Task: estimate the r2SCAN+rVV10 result for a cubic AlAs(110)/cubic GaAs(110) junction.
Answer: ideal work of separation 1.84 J/m^2, shortest interatomic distance across the interface 2.45 Å and interface dipole potential step ΔV -0.0979 eV

Task: estimate the r2SCAN+rVV10 result for I-43m Li3NbO4(100) on P4mm BaTiO3(100).
Answer: ideal work of separation 1.92 J/m^2, shortest interatomic distance across the interface 1.97 Å and interface dipole potential step ΔV -0.555 eV

Q: What does r2SCAN+rVV10 give for the NaCl(110)–Mo(110) interface (remark: this method failed a lab check: a work of adhesion's change between two substrates)?
A: The ideal work of separation is 0.650 J/m^2, the work of adhesion (limited to the metal's work of cohesion) is 0.646 J/m^2 and the Young contact angle θ_Y is 144 degrees.

Q: What does r2SCAN+rVV10 give for an orthorhombic Rb2ZnCl4(001)/orthorhombic Si2CN4(100) junction?
A: The ideal work of separation is 0.506 J/m^2, the shortest interatomic distance across the interface is 1.96 Å and the interface dipole potential step ΔV is -1.38 eV.

Task: estimate the r2SCAN+rVV10 result for a cubic PtSn2(110)/tetragonal HfO2(100) junction (remark: this method failed a lab check: work of separation).
Answer: ideal work of separation 0.880 J/m^2

Q: What does r2SCAN+rVV10 give for Fm-3m TiC(100) on I4/mmm Ba3In2O6(001) (remark: this method failed a lab check: work of separation)?
A: The ideal work of separation is 1.17 J/m^2.

Task: estimate the r2SCAN+rVV10 result for a cubic PbS(110)/monoclinic BaBiO3(10-1) junction.
Answer: ideal work of separation 0.906 J/m^2, shortest interatomic distance across the interface 1.66 Å and interface dipole potential step ΔV 0.166 eV

Task: estimate the r2SCAN+rVV10 result for Imma SiB3(010) on F-43m AlSb(110).
Answer: ideal work of separation 2.06 J/m^2, shortest interatomic distance across the interface 2.11 Å and interface dipole potential step ΔV 1.25 eV

Q: What does r2SCAN+rVV10 give for a trigonal SnS2(0001)/orthorhombic KO(111) junction?
A: The ideal work of separation is 0.443 J/m^2, the shortest interatomic distance across the interface is 3.11 Å and the interface dipole potential step ΔV is 3.13 eV.

Task: estimate the r2SCAN+rVV10 result for a cubic Xe(110)/tetragonal Sr3SiO5(110) junction.
Answer: ideal work of separation 0.182 J/m^2, shortest interatomic distance across the interface 3.39 Å and interface dipole potential step ΔV -0.0218 eV

Q: What does r2SCAN+rVV10 give for a fcc Ni(100)/cubic HfN(100) junction?
A: The ideal work of separation is 3.47 J/m^2, the shortest interatomic distance across the interface is 2.10 Å and the contact potential difference Φ(Ni) − Φ(HfN) is 2.77 eV.

Task: estimate the r2SCAN+rVV10 result for a cubic NiAl(110)/cubic In2O3(110) junction (remark: this method failed a lab check: work of separation).
Answer: ideal work of separation 2.15 J/m^2

Task: estimate the r2SCAN+rVV10 result for a cubic Si(100)/cubic NaCl(100) junction.
Answer: ideal work of separation 0.372 J/m^2, shortest interatomic distance across the interface 2.82 Å and interface dipole potential step ΔV 1.97 eV

Q: What does r2SCAN+rVV10 give for a monoclinic SrGeO3(10-1)/orthorhombic GeSe(100) junction?
A: The ideal work of separation is 0.350 J/m^2, the shortest interatomic distance across the interface is 2.05 Å and the interface dipole potential step ΔV is -0.536 eV.

Q: What does r2SCAN+rVV10 give for a C15 ZrW2(100)/tetragonal TiAlN2(001) [rock salt (100)] junction?
A: The ideal work of separation is 3.39 J/m^2, the shortest interatomic distance across the interface is 2.15 Å and the contact potential difference Φ(ZrW2) − Φ(TiAlN2) is 2.52 eV.

Task: estimate the r2SCAN+rVV10 result for a cubic LiBr(100)/cubic MgS(100) junction.
Answer: ideal work of separation 0.281 J/m^2, shortest interatomic distance across the interface 2.42 Å and interface dipole potential step ΔV 0.129 eV

Task: estimate the r2SCAN+rVV10 result for Fm-3m NaCl(100) on F-43m AlSb(100).
Answer: ideal work of separation 0.244 J/m^2, shortest interatomic distance across the interface 2.46 Å and interface dipole potential step ΔV -2.11 eV

Task: estimate the r2SCAN+rVV10 result for a hexagonal Zr(0001)/fcc Au(111) junction.
Answer: ideal work of separation 3.68 J/m^2, shortest interatomic distance across the interface 2.71 Å and contact potential difference Φ(Zr) − Φ(Au) -0.811 eV

Q: What does r2SCAN+rVV10 give for a tetragonal BaZrN2(001)/orthorhombic FeSe2(101) junction?
A: The ideal work of separation is 0.620 J/m^2, the shortest interatomic distance across the interface is 3.36 Å and the interface dipole potential step ΔV is -2.12 eV.

Q: What does r2SCAN+rVV10 give for a zinc-blende ZnTe(110)/cubic NbRuSb(110) junction?
A: The ideal work of separation is 1.85 J/m^2, the shortest interatomic distance across the interface is 2.64 Å and the interface dipole potential step ΔV is -0.114 eV.

Q: What does r2SCAN+rVV10 give for a hexagonal Mg(10-10)/hexagonal MnTe(10-10) junction, fit 3 (remark: this method failed a lab check: work of separation)?
A: The ideal work of separation is 0.607 J/m^2.

Q: What does r2SCAN+rVV10 give for an orthorhombic NiSi(001)/orthorhombic In4Se3(010) junction (remark: this method failed a lab check: work of separation)?
A: The ideal work of separation is 0.706 J/m^2.

Task: estimate the r2SCAN+rVV10 result for a cubic Ge(110)/cubic InP(110) junction.
Answer: ideal work of separation 1.95 J/m^2, shortest interatomic distance across the interface 2.36 Å and interface dipole potential step ΔV 0.130 eV

Task: estimate the r2SCAN+rVV10 result for a cubic GaP(110)/orthorhombic InGaN2(100) [wurtzite (11-20)] junction.
Answer: ideal work of separation 1.30 J/m^2, shortest interatomic distance across the interface 1.73 Å and interface dipole potential step ΔV 0.518 eV

Task: estimate the r2SCAN+rVV10 result for R-3m Ba3V2O8(01-12) on I-42d CuInSe2(110), fit 2.
Answer: ideal work of separation 0.787 J/m^2, shortest interatomic distance across the interface 2.04 Å and interface dipole potential step ΔV -1.79 eV

Task: estimate the r2SCAN+rVV10 result for Fm-3m Cs2TeBr6(100) on P4/nmm Ba2OTe(001).
Answer: ideal work of separation 0.172 J/m^2, shortest interatomic distance across the interface 3.65 Å and interface dipole potential step ΔV -0.400 eV

Task: estimate the r2SCAN+rVV10 result for a cubic TiN(100)/cubic PbTiO3(100) junction (remark: this method failed a lab check: work of separation).
Answer: ideal work of separation 1.63 J/m^2

Task: estimate the r2SCAN+rVV10 result for Pbam Ca2SnO4(010) on Cmc21 BaZnF4(010).
Answer: ideal work of separation 1.22 J/m^2, shortest interatomic distance across the interface 2.36 Å and interface dipole potential step ΔV -0.737 eV

Q: What does r2SCAN+rVV10 give for a tetragonal TiAl(101)/cubic Tl2PtCl6(110) junction (remark: this method failed a lab check: work of separation)?
A: The ideal work of separation is 1.61 J/m^2.

Task: estimate the r2SCAN+rVV10 result for a tetragonal V3B2(100)/tetragonal ZnSnAs2(100) junction (remark: this method failed a lab check: work of separation).
Answer: ideal work of separation 2.95 J/m^2

Task: estimate the r2SCAN+rVV10 result for a NaTl-type LiGa(100)/cubic TaN(100) junction.
Answer: ideal work of separation 1.55 J/m^2, shortest interatomic distance across the interface 1.99 Å and contact potential difference Φ(LiGa) − Φ(TaN) 0.694 eV

Task: estimate the r2SCAN+rVV10 result for I4/mcm Ta2Si(101) on Pm-3m Ca3SnO(110) (remark: this method failed a lab check: work of separation).
Answer: ideal work of separation 1.48 J/m^2